We ran rMS-RPBEl on a neutral Mo vacancy (next to 3 C and 3 N) in TiMo3C2N2 [P-6m2] (32-atom cell) and found that its electronic density of states near the Fermi level (within about 0.4 eV) is 0.400 states/eV per atom.
When Mg₂Si [P6̄2m] is calculated with r²SCAN, the electronic density of states near the Fermi level (within about 0.4 eV) is 0.196 states/eV per atom.
When a neutral Ta vacancy (site 2 of 2) in ZrTa2MoS8 [Pmm2] (24-atom cell) is calculated with r2SCAN+rVV10 (remark: doubtful: the cell, or its vacuum, may be too small for this result), the electronic density of states near the Fermi level (within about 0.4 eV) is 0.301 states/eV per atom, the spin polarization around the Fermi energy is 24.93 %, the total magnetization of the cell is 2.996 μ_B and the maximum atom-resolved spin moment is 0.502 μ_B.
We ran optB88-vdW on a substitutional phosphorus impurity at the sulfur site (P_S) (site 1 of 4) in Sn₃TaS₈ [P2/m] (1 in 16) and found that its electronic density of states near the Fermi level (within about 0.4 eV) is 0.331 states/eV per atom.
When Ga₄IrCa [Pmma] is calculated with HSE, the electronic density of states near the Fermi level (within about 0.4 eV) is 0.200 states/eV per atom.
We ran r²SCAN on a neutral vacancy on the barium sublattice (V_Ba) in Ag₆SrBa₂ [P3̄1m] (27-atom cell) and found that its electronic density of states near the Fermi level (within about 0.4 eV) is 0.352 states/eV per atom.
When NiTi₂ZrSi₄ [Pm] is calculated with r²SCAN (remark: doubtful: the average over energy may be far from the value at the Fermi level itself, and can even change the other way), the electronic density of states near the Fermi level (within about 0.4 eV) is 0.545 states/eV per atom.
When Pd₈MgCa₃ [P1] is calculated with r²SCAN, the electronic density of states near the Fermi level (within about 0.4 eV) is 0.492 states/eV per atom.